Computed values

At the LC-ωPBE-D3(BJ)/SMD//B3LYP-D4 level, the reaction of HF₂⁻ with Si(OSiH₃)₃-GeH₃ in water, breaking the Si–Ge bond (cluster model of native-oxide-covered SiGe) (3 additional explicit water molecules, 1 M etchant, associative mechanism) (remark: this method missed its lab check; the change with temperature is unreliable; B3LYP-D4 and ωB97M-V disagree, so the saddle may be misplaced; ωB97M-V's barriers for Ge and SiGe are far above those from measured etch rates) shows a log10 k (Eyring, per bond, k in s⁻¹, 80 °C, 1 M etchant) of -0.6.
At the DLPNO-CCSD(T)/CBS//B3LYP-D4 plus ωB97M-V/SMD solvation level, the aqueous-phase oxidation of Ge(SiH₃)(OH)₂-SiH₃ (a model cluster for SiGe) with H₂O₂ at the Ge-Si bond (no further explicit waters, etchant at 1 mol/L, one-step oxidation) (remark: this method missed its lab check; the change with temperature is unreliable; B3LYP-D4 and ωB97M-V disagree, so the saddle may be misplaced; a lower path may exist; ωB97M-V's barriers for Ge and SiGe are far above those from measured etch rates) shows a log10 k (Eyring, per bond, k in s⁻¹, 80 °C, 1 M etchant) of -8.3.